DFT results

With r2SCAN+U, we obtain for Cr1 O12 Sr3 Tc3 Y1 in P1 a max. atomic moment of 2.33 μ_B, a magnetization of 0.00 T and an E(lowest non-FM order) − E(FM) of -199 meV per magnetic atom.